Calculated properties

Compound & Symmetry & Case & experiment & Method & Remark & Result \\
\hline
rutile (titanium dioxide) & - & +0.75% biaxial strain in the (001) plane & unstrained TiO2 (anatase, I41/amd): electron mass = 1 m_e (smallest effective mass, slightly oxygen-deficient) & GGA-PBE & doubtful & electron effective mass 0.84 electron masses \\
hcp cadmium & - & at 3 GPa & Cd (hcp, P63/mmc) at ambient pressure: a = 2.979, c = 5.617 Å (298 K) & GGA-PBEsol & doubtful & lattice constant c 5.491 Å \\
rhombohedral barium titanate & - & -1% biaxial strain in the (0001) plane & BaTiO3 (P4mm): electron mass = 6.5 m_e (n-type) & GGA-PBEsol & doubtful & electron effective mass 0.87 electron masses \\
LiTi3O4 & Cmmm & at 20 GPa & - & r²SCAN & - & longest distance from O to its first shell of neighbours 2.114 Å; change in volume -7.788 % \\